Calculated properties

With CCSD(T)//ωB97X-D3(BJ), we obtain for dissociative electron ionisation of an isolated BHCl molecule giving neutral BCl, H⁺ and 2 outgoing electrons (remark: not checked against measurements) a thermochemical threshold at 0 K of 16.17 eV. Calculations on the gas-phase dissociative ionization e⁻ + AlH(NMe2) → Al(NMe2)⁺ + H + 2 e⁻ with B2GP-PLYP-D3(BJ)//ωB97X-D3(BJ) (remark: not checked against measurements) yield a thermochemical threshold at 0 K of 9.53 eV.